DFT results

Nd5Ge3C (space group P6_3/mcm, hexagonal) by DFT-r2SCAN -> interband ε2 (3 eV) 10, interband ε2 (5 eV) 11
MgTa3B8 (space group P6/mmm) by DFT-r2SCAN -> interband ε2 (3 eV) 15, interband ε2 (5 eV) 8.0
Hf3VMn8 (space group P3m1, trigonal) by DFT-r2SCAN -> field gradient Vzz (V) -1.56 ×10²¹ V/m², field gradient's asymmetry (V) 0.34, quadrupole coupling size (V) 1.96 MHz, highest NQR line (V) 0.414 MHz
C6H6Cl2CuN4 (space group P-1, triclinic) by r²SCAN+rVV10 shifted to the HSE06 gap -> refractive index at 589 nm (at 19° from a) 1.56, refractive index at 589 nm (at 30° from c) 1.83, refractive index at 589 nm (at 53° from b) 2.02
CaVO2 (space group R-3m) by r²SCAN+U -> quadrupole coupling size (V) 1.13 MHz, highest NQR line (V) 0.241 MHz, field gradient Vzz (O) -0.75 ×10²¹ V/m², field gradient's asymmetry (O) 0.20, quadrupole coupling size (O) 0.466 MHz, highest NQR line (O) 0.139 MHz
Ni2PdCu (space group P4/mmm, tetragonal) by DFT-r2SCAN -> field gradient Vzz (Ni) 1.86 ×10²¹ V/m², field gradient's asymmetry (Ni) 0.26, quadrupole coupling size (Ni) 7.27 MHz, highest NQR line (Ni) 3.67 MHz, field gradient Vzz (Pd) 1.22 ×10²¹ V/m², field gradient's asymmetry (Pd) 0.00
Li3CoMnO5 (space group C2/m) by r²SCAN+U -> energy above hull 18 meV/atom, density 4.39 g/cm³
K2PuCl4F2 (space group C2/m, monoclinic) by r²SCAN+rVV10 -> hole mass (along b) 2.8 m_e, hole mass (at 7° from the normal to the ab plane) 15 m_e, hole mass (at 7° from a) 23 m_e
NaCuTiO3 (space group Pnma) by DFT-r2SCAN -> hole mass (along b) 1.0 m_e
Ag3GeF9 (space group C2/c, monoclinic) by DFT-r2SCAN -> bulk modulus 36 GPa
Rb2SrMnI6 (space group R-3, rhombohedral) by r²SCAN+U+rVV10 -> mean Bader charge (Rb) 0.85 e, mean Bader charge (Sr) 1.53 e, mean Bader charge (Mn) 1.25 e, mean Bader charge (I) -0.75 e
Ba3Mg7Zn4 (space group C2/m, monoclinic) by DFT-r2SCAN -> states at the Fermi level 0.52 per eV per atom
TiW2Ru5B2 (space group P4/mbm, tetragonal) by DFT-r2SCAN -> field gradient Vzz (B) -0.27 ×10²¹ V/m², field gradient's asymmetry (B) 0.41, quadrupole coupling size (B) 0.264 MHz, highest NQR line (B) 0.136 MHz
Fe5Sb(PO4)6 (space group P1, triclinic) by r²SCAN+U -> gap slope with pressure -15.6 meV/GPa, theoretical gap slope with log volume 2.16 eV, theoretical least direct gap slope with log volume 3.25 eV, log moment slope with log volume 0.04, hydrostatic bulk modulus 139 GPa
Sr2Pb2CuFeO6 (space group Pmc2_1, orthorhombic) by r²SCAN+U -> hole mass (along c) 0.41 m_e, hole mass (along b) 0.54 m_e
SrAgScTe3 (space group C2/m, monoclinic) by r²SCAN+rVV10 -> energy above hull 56 meV/atom, cohesive energy 4.07 eV/atom, density 5.82 g/cm³, formation energy with spin-orbit coupling -1.253 eV/atom